compound	space group	case	functional	remark	density of states at the Fermi level [states/(eV atom)]
Al	Fm-3m	free-standing 0.8 nm thick (100) film, 4 atomic layers	PBEsol on rescaled r²SCAN geometries	-	0.427
TaN	Fm-3m	randomly placed Si atoms on Ta sites, 2.9 per 100 lattice sites, or 6% of the Ta sites	r²SCAN on PBEsol geometries	the perfect host distorts too	0.29
osmium (Os)	P6₃/mmc, hexagonal	freestanding (0001) thin film (t = 1.73 nm), 8 ML thick	RPBE on rescaled r²SCAN geometries	-	0.831
cobalt disilicide (CoSi₂)	Fm3̄m, cubic	freestanding (111) thin film (t = 0.51 nm), atomic layers: 5, termination: Si on both faces, as-cut spacing to next Si layer: 1.53 Å	PBEsol on rescaled r²SCAN geometries	-	0.620